Task: estimate the BEEF-vdW result for Ge3Si2C (P3m1).
Answer: density of states within about 0.4 eV of the Fermi energy 0.098 states/eV per atom

Task: estimate the TM result for Mn2PdNi9 (P4/mmm).
Answer: density of states within about 0.4 eV of the Fermi energy 1.046 states/eV per atom, degree of spin polarisation around EF -26.43 % and maximum atom-resolved spin moment 3.317 μB

Q: What does r2SCAN+rVV10 give for Ba3Ta2CrO9 (P-3m1)?
A: The ΔHf is -3.21 eV per atom.

Task: estimate the DFT (r2SCAN) result for Mn substituting for Mo (site 2 of 2) in Mo2AlC (R3m) (1 in 14).
Answer: a-axis lattice constant 2.998 angstrom, cell length c 20.27 angstrom, ⟨d⟩ from the doped site to its 3 NNs 2.069 angstrom and per-atom volume change ΔV/V0 -0.600 %

Task: estimate the HSE03 result for the (1 0 0) surface plane of Sc4Ru3Co (I4/mmm) (8.9-Å-thick slab).
Answer: computed band gap 0.00 eV

Task: estimate the B3PW91 result for zinc at the indium position (site 1 of 2) in RbAcIn2Br6 (R3) (1 of 6 replaced).
Answer: computed HOMO-LUMO gap 1.520 eV, net spin magnetic moment per cell 1 μB and maximum atom-resolved spin moment 0.361 μB

Task: estimate the DFT (r2SCAN) result for arsenic at the oxygen position (2-fold site) in ordered Rb1.5Na0.5WO4 (P-3m1) (1 of 16 replaced).
Answer: a-axis lattice constant 6.174 angstrom, cell length c 8.330 angstrom, mean distance between the dopant and the closest atom 2.409 angstrom and per-atom volume change ΔV/V0 6.287 %

Task: estimate the DFT (PBEsol) result for the (1 0 0) surface plane of tetragonal KBH4 (11.6-Å-thick slab).
Answer: computed band gap 5.36 eV

Task: estimate the DFT (PBEsol) result for Au5Cu4Ge (P4/mmm).
Answer: density of states within about 0.2 eV of the Fermi energy 0.293 states/eV per atom, C11 155.5 GPa, C12 144.1 GPa, C13 151.9 GPa, C33 150.7 GPa and C44 44.34 GPa

Q: What does PET-MAD-S 1.6 (machine-learned potential) give for the (010) surface of MgCd3SSe3 (Cm) (8.5 Å film)?
A: The surface energy σ is 0.38 J m-2.

Task: estimate the SOGGA result for the (0 1 0) surface plane of Co5NiGa6 (Cmmm) (6.0-Å-thick slab).
Answer: electron work function 4.88 eV

Task: estimate the DFT (PBEsol) result for manganese at the cobalt position in Sc3Co2Ga (P4/mmm) (1 of 8 replaced) (remark: doubtful).
Answer: net spin magnetic moment per cell 1.516 μB

Task: estimate the DFT (r2SCAN) result for a neutral missing cobalt atom (next to 6 Co and 6 Ni) in Co2PtNi3 (C2/m) (36-atom host supercell).
Answer: density of states within about 0.4 eV of the Fermi energy 0.986 states/eV per atom, degree of spin polarisation around EF -70.49 %, net spin magnetic moment per cell 36.21 μB and maximum atom-resolved spin moment 2.015 μB

Task: estimate the DFT (PBEsol) result for the (0 1 0) surface plane of ZrGeO4 (P2_1/c) (7.0-Å-thick slab).
Answer: ionisation energy 7.44 eV

Q: What does SOGGA give for ordered Ba0.5Sr0.5PtTe (Imm2)?
A: The mean atomic volume is 26.6 Å^3/atom.

Q: What does PET-OMAD-S+D3(BJ) (machine-learned potential) give for Pd substituting for Ge in ZnGeO3 (Pnma) (1 in 8)?
A: The ΔE_sub is 4.43 eV.